Computed values

crystal; space group; method; result
Tl2Ni3F8; C2/m; HSE06; max. abs. magnetic moment per Ni atom (within atomic spheres) 1.75 μ_B
RuBr3; P63/mcm; r2SCAN+rVV10; "average Bader charge of Ru 0.85 e; average Bader charge of Br -0.28 e"